Computed values

a shorted capacitor of wurtzite GaN (0001) between Si-ended NiSi2(111) electrodes (8 cation planes thick, fluorite-type NiSi2 strained to fit the film, abrupt single-domain model) was studied in PBEsol with a finer k-mesh on r²SCAN+rVV10 geometries (remark: the same calculation in HSE06 missed its lab check; carriers spilled into the film in r2SCAN+rVV10, so barriers and fields reflect a pinned band edge, not the interface; in GaN, electron barriers came out too high and hole barriers too low), where its electron Schottky barrier height with polarization pointing away from the interface equals -0.34 eV, its φ_Bn at the interface where P points from the film into the electrode equals 0.63 eV, its Schottky barrier for holes Φ_Bp (P away from the contact) equals 2.23 eV and its hole barrier height for polarization directed toward the interface equals 1.26 eV.
a Pca2_1 ZrO2(001) ferroelectric capacitor with IrAl(110) top and bottom electrodes in short circuit (8 cation planes thick, CsCl-type IrAl strained to fit the film, abrupt single-domain model, polarization counted from cubic fluorite) was studied in PBEsol with a finer k-mesh on r²SCAN+rVV10 geometries (remark: the same calculation in HSE06 missed its lab check; sensitive to the k-mesh), where its electron Schottky barrier height with polarization pointing away from the interface equals 1.66 eV, its φ_Bn at the interface where P points from the film into the electrode equals 1.69 eV, its Schottky barrier for holes Φ_Bp (P away from the contact) equals 2.20 eV and its hole barrier height for polarization directed toward the interface equals 2.16 eV.
a polar o-phase (Pca21) Hf0.5Zr0.5O2 (111) layer between two grounded Rh (111) contacts (6 cation planes thick, ordered alloy, fcc Rh strained to fit the film, abrupt single-domain model, polarization counted from cubic fluorite) was studied in PBEsol with a finer k-mesh on r²SCAN+rVV10 geometries (remark: the same calculation in HSE06 missed its lab check), where its electron Schottky barrier height with polarization pointing away from the interface equals 1.79 eV, its φ_Bn at the interface where P points from the film into the electrode equals 1.88 eV, its Schottky barrier for holes Φ_Bp (P away from the contact) equals 2.23 eV and its hole barrier height for polarization directed toward the interface equals 2.14 eV.
the short-circuited W(110)/Pca2_1-Hf0.5Zr0.5O2(001)/W(110) heterostructure (8 cation planes thick, ordered alloy, bcc W strained to fit the film, abrupt single-domain model, polarization counted from cubic fluorite, with 1 O added for each outermost cation at its top interface, polarized toward the top interface) was studied in TASK on r²SCAN+rVV10 geometries (remark: the same calculation in HSE06 missed its lab check), where its electron Schottky barrier height with polarization pointing away from the interface equals 1.80 eV, its φ_Bn at the interface where P points from the film into the electrode equals 1.75 eV, its Schottky barrier for holes Φ_Bp (P away from the contact) equals 3.53 eV and its hole barrier height for polarization directed toward the interface equals 3.58 eV.